We ran PBE on ordered Al0.25Ga0.75P (space group P-43m) and found that its average volume per atom is 21.2 Å³/atom.
We ran PBE on YScSb4 (space group Amm2) (at 1 GPa) and found that its average volume per atom is 25.6 Å³/atom.